First-principles data

amorphous InGaZnO4 of low density (4.75 g/cm³), 24 Zn atoms, defect-free, quenched sample 1 by r2SCAN (remark: not checked against measurements; a learned potential made the glass) → site-to-site standard deviation of the initial-state zinc 1s core-level shift 0.40 eV, minimum initial-state Zn 1s binding energy shift relative to the mean -0.52 eV, largest positive deviation of the initial-state Zn 1s core-electron binding energy (CEBE) from its mean over the atoms 0.85 eV
the gas-phase reaction SbH2(NEt2) → SbH2 + NEt2 by ωB97M-V//PBE0-D3(BJ) (remark: not checked against measurements) → BDE_298 194.2 kJ/mol, reaction Gibbs energy, Δ_rG, at T = 298 K and p = 1 bar 143 kJ/mol, reaction Gibbs energy, Δ_rG, at T = 500 K and p = 1 bar 108 kJ/mol, reaction Gibbs energy, Δ_rG, at T = 700 K and p = 1 bar 75 kJ/mol
clean Ge(100)-p(2×2) with buckled dimers, O atom (bonded to Mo) of intact adsorbed MoO2Cl2, surface coverage 0.78 nm⁻² by HSE06 ΔSCF on r2SCAN+rVV10 geometries (remark: not checked against measurements; less sure, as electrons probably drifted into a level that the hole pulls down) → ΔE_B(O 1s) relative to Mo-bonded O in MoO2Cl2 gas -2.74 eV
Ru(0001) (clean surface), reaction [C6H6N]* + HfCp2Cl2 → Cl* + [C6H6N]Hf(C5H5)2Cl* (HfCp2Cl2 = dichlorobis(cyclopentadienyl)hafnium) at a full inhibitor layer of aniline (bound by aniline → C6H6N* + ½ H2; 1.9 per nm²), in-plane cell area 1.57 nm², pressure of the gas 10 Pa by transition-state theory on r2SCAN+rVV10 (remark: not checked against measurements; the product can fall back, so it assumes a further step that takes 1 s; with estimated vibrations) → lg(r_net / s⁻¹) per site, competing pathways excluded, T = 150 °C 2.6, lg(r_net / s⁻¹) per site, competing pathways excluded, T = 250 °C -0.6, lg(r_net / s⁻¹) per site, competing pathways excluded, T = 350 °C -2.8
Cu(111)/bcc Ta(110) CSL heterointerface containing O, one solute per 0.78 nm² of interface, lattice-matched at 14:10 surface cells with a 10.2° twist, mismatch strain of 3.1% and -2.7% taken up by Ta by RPBE (remark: the same calculation in r2SCAN missed its lab check; an idealized interface, with no sites tried inside the Ta; the conductor would break within itself first) → Rice-Wang change in work of separation per solute atom, solute on the Cu fracture surface (negative if embrittling) 2.21 eV
gas-phase elimination of an atomic oxygen anion from SeO(OH)⁻ to leave Se(OH) by ωB97M-V//ωB97X-D3(BJ) (remark: not checked against measurements) → ΔE_diss(0 K) 3.99 eV
C (Fd-3m), Ge on C's site next to O on C's site, charge -2, atom: Ge with 1 O at 1.70 Å and 5 C at 1.82 to 2.21 Å, part of the defect by r2SCAN ΔSCF (remark: such values missed their lab check) → Ge 2p XPS chemical shift vs. Ge on the C site (q = 0) -2.49 eV, Ge 2p BE shift due to initial-state effects, relative to the Ge-on-C defect at q = 0 -2.58 eV, core-hole screening contribution to the Ge 2p binding-energy shift with respect to substitutional Ge_C with charge 0 0.09 eV
bare Mo(110) versus amorphous SiO2 with 4.1 OH per nm², initial uptake of bis(cyclopentadienyl)dihydridomolybdenum after the inhibitor (dimethylamino)trimethylsilane (100 Pa; a layer with a one-molecule gap in each cell wherever it stays), precursor at 10 Pa by transition-state theory on r2SCAN+rVV10 (no better than guessing on published processes) (remark: this method missed its lab check on sticking probabilities; first steps on ideal surfaces, not a film's selectivity; one patch of a glass that a learned potential made; the slab has a lower form; this approach missed its lab check on selectivity; uptake on Mo(110) may be too high; uptake on SiO2 is rough) → decadic logarithm of the uptake rate ratio r(Mo(110))/r(SiO2) at 150 °C 26.0, decadic logarithm of the uptake rate ratio r(Mo(110))/r(SiO2) at 250 °C 21.9
Hf(OH)3-OSi(OH)3 + HF2⁻ reaction in water (Hf–O bond breaking, Hf silicate cluster model), 3 additional explicit water molecules, 1 M etchant, pathway in which the metal first binds the incoming group by r2SCAN-D4/SMD//B3LYP-D4 (remark: this method missed its lab check; the change with temperature is unreliable; rough, as its top isn't a saddle; the metal has fewer neighbors than in many solids, so may react far more easily than its film; the metal may hold too few waters; ωB97M-V's barriers on metals are below measured ones; forms with a further bridge, which can be much lower, were left out) → log10(k_Eyring/s⁻¹) per bond at 80 °C with 1 mol/L etchant 4.7
ZrO2 in the tetragonal P42/nmc structure with Ga replacing 6.25% of the cations, charge-balanced by vacancies on 1.56% of the O sites, epitaxially strained to the (001) plane of the polar phase at -2% biaxial strain, in its own lowest-energy orientation, single Zr30Ga2O63 SQS by PBEsol (remark: the same calculation in r2SCAN+rVV10 missed its lab check) → mean static dielectric constant at fixed strain 36.9, ε_⊥ at constant strain (4-fold axis in-plane) 46.4, lowest principal clamped static permittivity ε^S 20.9, intermediate principal static dielectric constant at constant strain 43.3, largest principal static ε_r at constant strain 46.6
one Sr atom on defect-free freestanding single-layer 1T-ZrS2 by HSE06+rVV10 on r2SCAN+rVV10 geometries (remark: the same calculation in r2SCAN+rVV10 missed its lab check; may not be converged) → energy at the penetration transition state, referenced to the free atom 1.79 eV
rock salt titanium(III) nitride (Fm-3m, no. 225), Pd_Ti center by PBEsol (remark: not checked against measurements) → minimum principal component of the elastic dipole tensor (positive = expansive) 8.0 eV, intermediate eigenvalue of the elastic dipole tensor (positive for lattice expansion) 8.0 eV, maximum eigenvalue of the elastic dipole tensor P_ij (positive = expansive) 11.5 eV
a free-standing (110) film of 4 cation layers cut from tetragonal (P42/nmc) Hf0.5Zr0.5O2, indexed on a 3.6 × 3.6 × 5.2 Å cell, Hf and Zr in alternate planes, with 2 H2O taken up on each face per 26 Å² cell by r2SCAN+rVV10 (remark: this method missed its lab check; the bare film was held to its symmetry) → E_ads per H2O on the clean slab (negative if exothermic) -2.163 eV
Ta→Al substitution (Ta in place of Al) at the Σ3 (112)[1-10] symmetric tilt GB in CsCl-structure RuAl, areal solute density 1/0.87 nm⁻² by PBEsol (remark: not checked against measurements) → effect of solute on work of separation, per solute atom, Rice-Wang (positive = cohesion-enhancing, negative = embrittling), ground-state solute site on either fracture surface 0.19 eV
Mo(110) + 7.2 Br/nm² (adsorbed on the bare surface), reaction Br(g) → Br(surface), surface unit cell of 0.84 nm² by rev-vdW-DF2//r2SCAN+rVV10 (remark: r2SCAN+rVV10 missed its lab check) → mean ΔE_rxn from zero up to this coverage -3.87 eV
gas-phase dissociative electron attachment e⁻ + Cu(NMe2) → Cu⁻ + NMe2 by PBE0-D3(BJ)//ωB97X-D3(BJ) (remark: not checked against measurements) → reaction threshold energy from thermochemistry at 0 K 0.61 eV